Simulation summary

Sr3CaSn4O12 (Pm), neutral O vacancy (site 2 of 8), 40-atom cell / PBEsol0+SOC / calculated widest DOS gap near the Fermi level EF 2.445 eV / calculated highest occupied to lowest unoccupied eigenvalue gap 2.445 eV
InGaCl6, sheet / BLYP+D3 / mean in-plane stiffness (2D Young's modulus) 22.70 N/m
tetragonal ordered Mg0.8Hg0.2Se0.2Te0.8 (I-4) / PET-OMat-S+D3(BJ) (machine-learned potential) / elastic modulus C44 17.62 GPa / highest Γ-point phonon frequency of the simulation cell 289.5 cm⁻¹ / Poisson's ratio (Hill) 0.363 / aggregate compressional wave velocity VP 3.482 km s⁻¹ / vt (polycrystal) 1.615 km s⁻¹ / elastic-constant Debye temperature TD 170.9 K
orthorhombic BiSb3Te6(100) slab (Imm2), d_slab = 4.3 Å / DFT-PBEsol / vacuum work function 4.1 eV
AlB2-type TiB2 (P6/mmm), Pb substituting for Ti, 1 in 8 / DFT-HSE06 / electronic DOS in a window of about ±0.4 eV centered on the Fermi energy 0.164 states/eV per atom
D019 InTi3, point defect Au(In), substitution level 1/6 / DFT-r2SCAN / a-axis lattice constant 5.858 Å / unit-cell parameter c 4.784 Å / average nearest-neighbor distance at the 12-coordinate dopant site 2.913 Å / volumetric strain based on volume per atom -1.154 %
InAlSe2 (Cc), S substituting for Se (site 2 of 2), 1 in 16 / DD-PBE0 / calculated widest DOS gap near the Fermi level EF 1.154 eV / calculated highest occupied to lowest unoccupied eigenvalue gap 1.154 eV
trigonal Sn2Ni2ScLa(10-10) slab (P-3m1), d_slab = 7.6 Å / DFT-r2SCAN / E_surf 1.6 J m-2
monoclinic GaFe5(100) slab (C2/m), d_slab = 10.3 Å / DFT-PBEsol / E_surf 2.8 J m-2
tetragonal Sc2Ba2Sb2P (I4/mmm), neutral point defect P(Sb), pure-element reservoirs, 35-atom supercell / DFT-HSE06 (remark: doubtful: it includes the strain energy of another functional's geometry) / formation enthalpy 0.4 eV
NaTl3Br4 (Cmmm), neutral Na vacancy, 32-atom cell, from the pure elements / MS1 (remark: doubtful: it includes the strain energy of another functional's geometry) / formation enthalpy 3.3 eV
thortveitite-type Mn2P2O7 (C2/m), point defect Au(Mn), substitution level 1/8 / DFT-HSE06 (remark: not the ground state) / calculated widest DOS gap near the Fermi level EF 2.778 eV / calculated highest occupied to lowest unoccupied eigenvalue gap 0.985 eV / total magnetization of the cell 36 μ_B / largest atomic spin magnetic moment 4.455 μ_B
hexagonal AlLa3BeS7 (P6_3), point defect Ge(Al), substitution level 1/4 / HISS / calculated widest DOS gap near the Fermi level EF 1.719 eV / calculated highest occupied to lowest unoccupied eigenvalue gap 0.876 eV / total magnetization of the cell 1 μ_B / largest atomic spin magnetic moment 0.241 μ_B
cubic SnCu4Sb (F-43m), neutral point defect Sb(Cu), supercell size: 24 atoms / DFT-r2SCAN / electronic DOS in a window of about ±0.4 eV centered on the Fermi energy 0.336 states/eV per atom
NaCl-type NpTe, point defect Zr(Np), substitution level 1/16 / DFT (LDA) / electronic DOS in a window of about ±0.4 eV centered on the Fermi energy 3.404 states/eV per atom / spin polarization around the Fermi energy 84.57 % / total magnetization of the cell 66.28 μ_B / largest atomic spin magnetic moment 3.878 μ_B
ZrPd2Sb (P63/mmc) / DFT-HSE06 / calculated bandgap 0.0 eV